Calculated properties

PET-OMAD-S (machine-learned potential) predicts that fcc Cu (-2% uniaxial strain along [001]) has a ΔE vs. the undeformed cell of 0.935 meV atom⁻¹ and a uniaxial stress (+ tensile, − compressive) of -1.244 GPa.
r2SCAN predicts that chalcopyrite CuBSe2 (I-42d) (-3% uniaxial strain along [110]) has a ΔE vs. the undeformed cell of 7.377 meV atom⁻¹ and a uniaxial stress (+ tensile, − compressive) of -4.742 GPa.
GFN1-xTB (tight binding) predicts that ordered Sn0.3Si0.7 (No. 119) (-1% biaxial strain in the (001) plane) has a ΔE vs. the undeformed cell of 1.697 meV atom⁻¹ and an avg. in-plane stress (+ = tension) of -0.919 GPa.
r²SCAN+rVV10 predicts that PoCl (No. 12) (+0.75% biaxial strain in the (001) plane) has a ΔE vs. the undeformed cell of 0.700 meV atom⁻¹ and an avg. in-plane stress (+ = tension) of 0.485 GPa.